First-principles data

Task: estimate the ωB97M-V/C-PCM//B3LYP-D4 with no outer waters and a literature proton hydration energy result for the aqueous equilibrium C6H20N4²⁺ ⇌ C6H19N4⁺ + H⁺ (ligand, in any protonation state: triethylenetetramine) (remark: the same calculation in ωB97M-V/SMD missed its lab check).
Answer: acid dissociation constant (pKa) at 25 °C 5.4

Task: estimate the DD-r2SCAN result for Ga on Si's site next to Pt on Si's site in diamond cubic Si [Fd-3m] (net spin 1 μB at charge 0 and 0 μB at charge -1) (remark: the spin is unsure; such values missed their lab check).
Answer: vertical transition energy for radiative electron capture, initial charge state 0 0.21 eV, vertical defect-to-conduction-band transition energy, initial charge -1 0.54 eV, vertical PL energy, valence band hole captured by the defect at q = -1 0.61 eV and vertical photoionization energy for hole emission from charge state 0 0.94 eV